PtIrW2 [P4/mmm] | r2SCAN | formation enthalpy: -0.24 eV atom⁻¹
Ga5AsSb4 [Cm] | PBEsol | wavenumber of the lowest-lying optical phonon at the Brillouin zone centre (negative if imaginary): 49.09 1/cm
Ga8As7Sb [P-4m2] | r2SCAN (remark: without LO-TO splitting) | maximum zone-center phonon frequency (no LO-TO splitting): 265 1/cm
VGaFe2 [P4/mmm], on the lattice of VGaRu2 | r2SCAN (remark: doubtful; without LO-TO splitting) | maximum zone-center phonon frequency (no LO-TO splitting): 261 1/cm
CaBi2SnO6 [R3], +1% uniaxial strain along [11-20] | HSE06 | volume per atom: 15.4 Å³/atom
Ta3TiSi2 [Fmm2], +1% biaxial strain in the (001) plane | HSEsol | density of states N(E) averaged over approximately EF ± 0.2 eV: 0.444 states/eV per atom | elastic strain energy: 4.332 meV atom⁻¹ | average in-plane stress (tensile positive): 4.417 GPa
BiLaCa2O6 [R-3] | HISS | wavenumber of the lowest-lying optical phonon at the Brillouin zone centre (negative if imaginary): 131.4 1/cm
AlLiC2O6 [R-3] | HSE06+BSE | lowest direct exciton binding energy: 2.911 eV | lowest optically allowed excitonic transition energy: 5.639 eV | n_BSE(589 nm): 1.757
Co2RhTi3 [P4/mmm] | r2SCAN | density of states N(E) averaged over approximately EF ± 0.2 eV: 0.751 states/eV per atom | spin polarization ratio near the Fermi energy: 51.57 % | maximum atom-resolved spin moment: 1.490 μ_B
Al4SrS7 [C2/c], -2% uniaxial strain along [010] | PBEsol (remark: without LO-TO splitting) | maximum zone-center phonon frequency (no LO-TO splitting): 520 1/cm
NbTi3N4 [I4/mmm] | PET-OMAD-S (machine-learned potential) | wavenumber of the lowest-lying optical phonon at the Brillouin zone centre (negative if imaginary): 28.76 1/cm
RuMo3 [Immm] | r2SCAN+SOC | volume per atom: 15.2 Å³/atom